Computed values

We ran DD-r2SCANH on AsOF (Cc) (+2% biaxial strain in the (100) plane) and found that its calculated band gap E$_g$ is 7.56 eV.
We ran optPBE-vdW on Ir3Si4 (R-3m) and found that its calculated band gap E$_g$ is 0.00 eV.
When W$_3$TaSe$_8$ (Pmm2) (+1.6% (010) biaxial strain) is calculated with GFN1-xTB (tight binding), the calculated band gap E$_g$ is 0.00 eV.
When Mg$_3$CuO$_4$ (R$\bar{3}$m) is calculated with PBEsol+DMFT, the calculated band gap E$_g$ is 4.71 eV.
We ran TM on In3Ga3PSb5 (Pmm2) (-3.6% biaxial strain in the (001) plane, other dimensions held) and found that its calculated band gap E$_g$ is 0.00 eV.
We ran DFT-r2SCAN on Ni$_2$Te$_3$ (R$\bar{3}$) and found that its calculated band gap E$_g$ is 0.00 eV.
When Cd4MnPd5 (P4/mmm) is calculated with MS-B86bl (remark: not the ground state), the calculated band gap E$_g$ is 0.00 eV.
We ran DFT-HSE06 on Co$_5$V$_4$Sb$_5$ (I$\bar{4}$) and found that its calculated band gap E$_g$ is 1.34 eV.